Computed values

At the TM level, VSi2C3 in Cmc2_1 (remark: doubtful: it includes the strain energy of another functional's geometry) shows a formation energy of 0.0 eV/atom.

According to PBEsol, VRe2 in Fd-3m (constrained to the VMn2 lattice) (remark: doubtful) has a shear modulus (Hill average) of 177.7 GPa, a Young's modulus (Hill average) of 498.1 GPa, an elastic constant C44 of 263.1 GPa, a Poisson's ratio (Hill average) of 0.402, a longitudinal speed of sound in a polycrystal of 7.262 km/s and a transverse speed of sound in a polycrystal of 2.941 km/s.

At the OFR2 level, TiTaRu3Al3 in Pmm2 shows a density of states within about 0.2 eV of the Fermi level of 0.653 states/eV per atom.

According to r2SCAN+rVV10, Cu2PbSe2Te in Imm2 has a volume of 26 Å³/atom.

At the PBEsol level, PbCdSe2 in P6_3mc (-3% uniaxial deformation along [11-20]) shows a volume of 29 Å³/atom.

According to PET-OMat-S (machine-learned potential), Cr2Co3Cu in P4/mmm has a volume of 11 Å³/atom.

At the HSE06 level, ZrCrIr6 in P4/mmm (constrained to the VCrIr6 lattice) shows a magnetic moment of 0.2 μB/atom.

According to PET-OMat-S (machine-learned potential), Mg2CdHgTe4 in I-4 ((001) plane strained biaxially by -3%) has an energy relative to the unstrained cell of 7.574 meV/atom and a mean in-plane stress, positive in tension of -1.200 GPa.